Computed values

Calculations on silver aluminium sulfide (P-4m2) (at 1.5 GPa) with r²SCAN yield a static dielectric constant κ of 7.5.
With GGA-PBEsol, we obtain for tetragonal double perovskite strontium zinc tungstate a static dielectric constant κ of 30.4. Experiment gives Sr(Zn0.5W0.5)O3 (alloy, P21/c) a static permittivity of 27.5 (ceramic, at 7.0 GHz).
Calculations on MgSnF6 (Fm-3m) (at 8 GPa) with GGA-PBEsol yield a static dielectric constant κ of 5.0.
Calculations on ordered MgSe0.4Te0.6 (I-4m2) with GGA-PBEsol yield a static dielectric constant κ of 7.8.
Calculations on K2MgTe2 (Ibam) with r²SCAN yield a static dielectric constant κ of 7.6.
Calculations on BO4RbTi (F-43m) with GGA-PBEsol yield a static dielectric constant κ of 8.0.
With GGA-PBEsol, we obtain for ordered Zn0.5Cd0.5Ti2O5 (Amm2) a static dielectric constant κ of 12.3.
With r²SCAN, we obtain for ordered Mg0.5Zn0.5S0.75Se0.25 (P3m1) (+2% uniaxial strain along [11-20], other dimensions held) a static dielectric constant κ of 8.0.